Calculated properties

baddeleyite-type hafnia, Nb substituting for Hf paired with a vacancy on the O sublattice, charge -1, spin 1, on the O site with 4 Hf at a mean 2.20 Å, about C1 symmetry, nucleus: Hf with 6 O at 2.07 to 2.20 Å, 3.27 Å from the atom with the most spin by PBEsol on HSE06 geometries (remark: hardly checked against measurements for such a metal; the isotropic part lacks core polarization) -> isotropic ¹⁷⁷Hf hyperfine coupling a -7.26 MHz, axial ¹⁷⁷Hf hyperfine coupling b (A∥ = a + 2b) 1.31 MHz